We ran PET-OMat-S+D3(BJ) (machine-learned potential) on orthorhombic Cu$_2$S$_2$SiTe (Imm2, #44) (P = 4 GPa) and found that its volume is 18.7 Å³ per atom.
We ran GAM on tetragonal AlCuRu$_2$ (I4/mmm, #139) (using the Pt$_2$CuAl cell parameters) and found that its density of states within about 0.2 eV of the Fermi level is 1.614 states/eV per atom and its mean Fermi velocity is 2.836 10⁵ m/s.
We ran MS1 on orthorhombic GeSi (Amm2, #38) and found that its volume is 21.2 Å³ per atom.
We ran HSE12s on LaZnAl (Imm2) and found that its density of states within about 0.4 eV of the Fermi level is 0.481 states/eV per atom.
When Cu2SnSb (R-3m) is calculated with DFT (PBEsol), the energy of formation is 0.16 eV per atom.
When tetragonal Mn$_3$Nb$_2$V (P4/mmm, #123) (under biaxial strain of +1% in the (110) plane) is calculated with DFT (PBEsol), the volume is 13.2 Å³ per atom.
When K2TeCl4 (I4/mmm) is calculated with DFT (PBEsol), the volume is 30.6 Å³ per atom.
When tetragonal Ca$_4$PbSe$_4$Te (I4/m, #87) is calculated with DFT (r2SCAN), the volume is 28.2 Å³ per atom.
When FrRuF6 (R-3m) is calculated with DFT (r2SCAN), the lowest optical phonon at the zone centre (negative if imaginary) is -33.80 cm⁻¹.
When CsAuHgTe2 (Cmme) is calculated with DFT (PBEsol), the volume is 35.9 Å³ per atom.
When tetragonal Se$_2$V (P4$_2$/mnm, #136) is calculated with PBEsol+SOC, the net moment is 0.08 μB per atom.
When ZnGaNO (Pmc21) is calculated with vdW-DF-cx, the volume is 11.9 Å³ per atom.
We ran r2SCAN+rVV10 on triclinic NiSe$_4$Te (P$\bar{1}$, #2) and found that its bulk modulus is 40 GPa.
We ran MACE-MPA-0 (machine-learned potential) on monoclinic CoIr$_2$Ni (C2/m, #12) (uniaxially strained by -0.75% along [100]) (remark: without LO-TO splitting) and found that its top optical phonon is 236 cm⁻¹.
When tetragonal Pd$_3$Pt$_2$ (I4/mmm, #139) (under biaxial strain of +1.5% in the (110) plane) is calculated with EAM (force field), the energy relative to the unstrained cell is 3.772 meV/atom and the mean in-plane stress, positive in tension is 2.601 GPa.
When orthorhombic Cl$_2$LiO$_4$Sb$_3$ (Amm2, #38) (under biaxial strain of +1% in the (100) plane) is calculated with DFT (r2SCAN), the lowest optical phonon at the zone centre (negative if imaginary) is 74.08 cm⁻¹.
When cubic KLi$_3$O$_2$ (Pn$\bar{3}$m, #224) is calculated with DFT (r2SCAN), the energy of formation is -1.35 eV per atom.
We ran SOGGA11 on La2NiSn (R3m) (remark: doubtful: the cell isn't fully relaxed) and found that its density of states within about 0.2 eV of the Fermi level is 0.497 states/eV per atom and its mean Fermi velocity is 3.670 10⁵ m/s.
When tetragonal AlC$_2$Hf (P4/mmm, #123) is calculated with PET-OMAD-S (machine-learned potential), the shear modulus (Hill average) is 109.4 GPa, the Young's modulus (Hill average) is 280.1 GPa, the elastic constant C11 is 402.1 GPa, the elastic constant C12 is 140.6 GPa, the elastic constant C13 is 111.1 GPa and the elastic constant C33 is 384.8 GPa.
We ran DFT (LDA) on rhombohedral AlBiO$_3$ (R3c, #161) ([1$\bar{1}$00]–[11$\bar{2}$0] shear strain: +6.75%) and found that its theoretical band gap is 2.27 eV.
When tetragonal CaMnSn (P4/nmm, #129) is calculated with DFT (r2SCAN), the theoretical band gap is 0.29 eV.
When rhombohedral Mg$_2$O$_8$P$_2$Sr (R$\bar{3}$, #148) is calculated with DFT (LDA), the mean electronic relative permittivity is 2.878, the long-wavelength refractive index (mean over directions) is 1.697 and the birefringence (extraordinary less ordinary index) is -0.001.
We ran vdW-DF2 on orthorhombic MoNbV$_6$ (Amm2, #38) and found that its density of states within about 0.2 eV of the Fermi level is 1.609 states/eV per atom.
We ran DFT (r2SCAN) on MgHg3SeTe3 (Cm) and found that its theoretical band gap is 0.00 eV.